Computed values

compound	space group	functional	result
monoclinic dilithium cuprate (Li2CuO2)	No. 12	r2SCAN	ratio of bulk to shear moduli (K/G) 1.83; longitudinal acoustic velocity 6.55 km/s; transverse sound velocity 3.68 km/s; mean sound velocity vm 4.10 km/s; Debye temperature (ΘD) 584 K; κL,min 1.8 W/m·K
monoclinic Tl2Pb2TeO6	No. 12	r2SCAN	formation energy -1.05 eV/atom
monoclinic C6H7AgN2O2S	No. 14	r2SCAN+rVV10	number of 2p electrons per nitrogen atom in filled states 3.8; occupied N 2p band center relative to the valence band maximum -4.54 eV; number of 1s electrons per hydrogen atom in filled states 0.7; occupied H 1s band center relative to the valence band maximum -6.20 eV; number of 3p electrons per sulfur atom in filled states 1.5; occupied S 3p band center relative to the valence band maximum -7.25 eV
monoclinic Ba2GeSb2	No. 14	r2SCAN+rVV10 shifted to the HSE06 gap	refractive index at 589 nm in a direction 31° from the a axis 3.66; n(589 nm) at 15° from c 3.82; index of refraction for b-polarized light (589 nm) 3.40
rhombohedral TlSrTeI	No. 160	r2SCAN+rVV10	energy above the convex hull 33 meV atom⁻¹; E_coh per atom 3.41 eV/atom; density ρ 5.62 g/cc; E_form (SOC) -1.310 eV/atom
triclinic C16H16ClNO2S	No. 2	r2SCAN+rVV10	effective mass of electrons at an angle of 15° to [11−1] 2.0 mₑ; effective mass of electrons at an angle of 18° to [1−1−1] 6.5 mₑ; effective mass of electrons at an angle of 20° to the normal of the (100) plane 28 mₑ
tetragonal ThCu4Si3	No. 123	r2SCAN	6d-projected local density of states at the Fermi level per eV per thorium atom 0.34; 5f-projected local density of states at the Fermi level per eV per thorium atom 0.24; 3d-projected local density of states at the Fermi level per eV per copper atom 0.097; 3p-projected local density of states at the Fermi level per eV per silicon atom 0.26
VSe2	R-3m	r2SCAN+rVV10	interband ε2 averaged over 800–2500 nm 14
monoclinic Li2YbGeOS3	No. 8	r2SCAN	formation energy -1.59 eV/atom
orthorhombic Nb4B3C2	No. 63	r2SCAN	colour parameter L* 83; CIELAB a* -4; color parameter b* 4; CIE 1976 a,b chroma 6
monoclinic Rb3SrCe2S6	No. 12	r2SCAN+rVV10	average atomic basin volume of rubidium from Bader analysis 28.3 Å3; average atomic basin volume of strontium from Bader analysis 19.0 Å3; average atomic basin volume of cerium from Bader analysis 19.6 Å3; average atomic basin volume of sulfur from Bader analysis 34.8 Å3
orthorhombic RbGe2Cl5	No. 63	HSE06	computed energy band gap 2.85 eV